Computed values

Task: estimate the r²SCAN result for Pb5Mg (#187).
Answer: ρ 9.83 g/cm^3, E_hull (compound itself excluded from the hull) 89 meV atom⁻¹, atomization energy per atom 2.59 eV/atom and density of states at the Fermi level 0.48 per eV per atom

Q: What does r2SCAN+U give for zinc-blende LiF (F-43m)?
A: The ρ is 2.18 g/cm^3.
When LiF (cubic, Fm-3m) is measured, the density is 2.635 g/cm³ (293 K).

Q: What does r2SCAN+D4 give for H2SeO4 (#19)?
A: The ρ is 3.11 g/cm^3 and the E_hull (compound itself excluded from the hull) is 19 meV atom⁻¹.
In experiments on it, the density is 2.9508 g/cm³ (288 K).

Task: estimate the PBE+U result for NbMnPb2O6 (#1).
Answer: ρ 8.13 g/cm^3

Q: What does r²SCAN give for PdScSi (#62)?
A: The ρ is 6.01 g/cm^3, the E_hull (compound itself excluded from the hull) is -24 meV atom⁻¹, the atomization energy per atom is 5.27 eV/atom and the density of states at the Fermi level is 0.49 per eV per atom.

Q: What does r²SCAN give for CrLaO4 (#141)?
A: The ρ is 4.71 g/cm^3, the E_hull (compound itself excluded from the hull) is -7 meV atom⁻¹ and the atomization energy per atom is 5.96 eV/atom.

Task: estimate the r²SCAN result for LiRb2AsO4 (#36).
Answer: ρ 3.93 g/cm^3, E_hull (compound itself excluded from the hull) -8 meV atom⁻¹ and atomization energy per atom 4.11 eV/atom

Task: estimate the r²SCAN result for BeGeN2 (#29).
Answer: ρ 4.95 g/cm^3 and atomization energy per atom 5.08 eV/atom

Q: What does r2SCAN+U give for TcNiF6 (#14)?
A: The ρ is 4.38 g/cm^3 and the E_hull (compound itself excluded from the hull) is 6 meV atom⁻¹.

Task: estimate the r2SCAN+rVV10 result for AgHgSBr (P31).
Answer: ρ 6.83 g/cm^3 and atomization energy per atom 2.42 eV/atom
Measurements on AgHgSBr (orthorhombic) find a density of 6.59 g/cm³ (X-ray density).

Q: What does r2SCAN+U give for Rh4Mn3CeO12 (#204)?
A: The ρ is 7.08 g/cm^3 and the E_hull (compound itself excluded from the hull) is 16 meV atom⁻¹.

Task: estimate the r²SCAN result for Cr3FeS6 (#141).
Answer: ρ 3.67 g/cm^3, E_hull (compound itself excluded from the hull) 11 meV atom⁻¹ and atomization energy per atom 4.20 eV/atom

Task: estimate the r²SCAN result for 2H-WSeS.
Answer: ρ 8.04 g/cm^3, E_hull (compound itself excluded from the hull) 8 meV atom⁻¹ and atomization energy per atom 5.23 eV/atom

Task: estimate the r²SCAN result for Ir5NiSi2 (#97).
Answer: ρ 16.69 g/cm^3, E_hull (compound itself excluded from the hull) 9 meV atom⁻¹, atomization energy per atom 6.62 eV/atom and density of states at the Fermi level 0.39 per eV per atom

Q: What does r²SCAN give for Ti2PbF10 (#2)?
A: The ρ is 4.63 g/cm^3, the E_hull (compound itself excluded from the hull) is -4 meV atom⁻¹ and the atomization energy per atom is 5.03 eV/atom.

Task: estimate the GGA-PBE result for Cs3TeI (#148).
Answer: ρ 3.08 g/cm^3, E_hull (compound itself excluded from the hull) 56 meV atom⁻¹ and atomization energy per atom 2.37 eV/atom

Q: What does r2SCAN+D3 give for GdTeBr (#59)?
A: The ρ is 5.68 g/cm^3 and the E_hull (compound itself excluded from the hull) is 26 meV atom⁻¹.

Q: What does r²SCAN give for Pd2MnTi (#123)?
A: The ρ is 8.82 g/cm^3, the atomization energy per atom is 4.56 eV/atom and the density of states at the Fermi level is 0.823 per eV per atom.

Q: What does r²SCAN give for InNbRu2 (#225)?
A: The ρ is 10.68 g/cm^3, the atomization energy per atom is 5.72 eV/atom and the density of states at the Fermi level is 0.043 per eV per atom.

Task: estimate the GGA-PBE result for SrMgAu2 (Fm-3m).
Answer: ρ 8.80 g/cm^3, E_hull (compound itself excluded from the hull) 111 meV atom⁻¹, atomization energy per atom 2.89 eV/atom and density of states at the Fermi level 0.45 per eV per atom

Q: What does r2SCAN+rVV10 give for Be4CaCN2 (#123)?
A: The ρ is 2.99 g/cm^3, the E_hull (compound itself excluded from the hull) is 20 meV atom⁻¹ and the atomization energy per atom is 5.30 eV/atom.

Task: estimate the r2SCAN+U result for CoBiF6 (#132).
Answer: ρ 6.24 g/cm^3 and E_hull (compound itself excluded from the hull) 53 meV atom⁻¹

Q: What does r2SCAN+rVV10 give for SnIn5Sb3Te (#1)?
A: The ρ is 5.60 g/cm^3, the E_hull (compound itself excluded from the hull) is 10 meV atom⁻¹ and the atomization energy per atom is 2.96 eV/atom.

Q: What does r2SCAN+U give for V2(PO4)3 (C2)?
A: The ρ is 2.97 g/cm^3 and the E_hull (compound itself excluded from the hull) is 29 meV atom⁻¹.

Q: What does GGA-PBE give for Ga3Y2 (#71)?
A: The ρ is 5.85 g/cm^3, the E_hull (compound itself excluded from the hull) is 80 meV atom⁻¹, the atomization energy per atom is 3.85 eV/atom and the density of states at the Fermi level is 0.82 per eV per atom.

Q: What does r²SCAN give for BiLaSb4 (#11)?
A: The ρ is 7.06 g/cm^3, the E_hull (compound itself excluded from the hull) is 24 meV atom⁻¹, the atomization energy per atom is 3.24 eV/atom and the density of states at the Fermi level is 0.19 per eV per atom.

Task: estimate the r²SCAN result for LuYbGdO4 (#36).
Answer: ρ 9.77 g/cm^3, E_hull (compound itself excluded from the hull) 68 meV atom⁻¹ and atomization energy per atom 6.65 eV/atom

Q: What does r²SCAN give for Rh2LiGe (#225)?
A: The ρ is 9.42 g/cm^3, the E_hull (compound itself excluded from the hull) is -209 meV atom⁻¹, the atomization energy per atom is 4.76 eV/atom and the density of states at the Fermi level is 0.25 per eV per atom.

Task: estimate the r²SCAN result for KLaTc2O6 (Pmma).
Answer: ρ 6.28 g/cm^3, E_hull (compound itself excluded from the hull) -79 meV atom⁻¹ and atomization energy per atom 5.76 eV/atom

Task: estimate the GGA-PBE result for IrMnSi (#62).
Answer: ρ 10.78 g/cm^3, E_hull (compound itself excluded from the hull) -27 meV atom⁻¹, atomization energy per atom 5.79 eV/atom and density of states at the Fermi level 0.09 per eV per atom

Q: What does r2SCAN+rVV10 give for Ba2K2OTe2 (#139)?
A: The ρ is 4.16 g/cm^3, the E_hull (compound itself excluded from the hull) is 54 meV atom⁻¹ and the atomization energy per atom is 3.92 eV/atom.

Task: estimate the r2SCAN+U result for Ti2ThBaO6 (#26).
Answer: ρ 7.18 g/cm^3 and E_hull (compound itself excluded from the hull) 35 meV atom⁻¹